Simulation summary

Q: What does HISS give for nitrogen on the oxygen site near the interface of a-Al2O3 on a-InGaZnO4 (2.7 Å deep in a-InGaZnO4, measured from interface 2) (remark: one site in one model; shallow levels aren't counted; the defect moves or rebonds away from this site; includes a wider rearrangement of the stack; a more oxidized form may be more stable)?
A: The stable charge state q at EF = EV (amorphous InGaZnO4) is 5 e.

Task: estimate the HSE06 hybrid DFT result for V_O + Cl near the interface of a-HfO2 on a-InGaZnO4 (5.7 Å deep in a-HfO2, measured from interface 1) (remark: one site in one model; shallow levels aren't counted; the passivant doesn't stay bonded at the defect; includes a wider rearrangement of the stack; its depth differs with its charge).
Answer: stable charge state q at EF = EV (amorphous InGaZnO4) 3 e and q(EF = E_CBM), a-InGaZnO4 1 e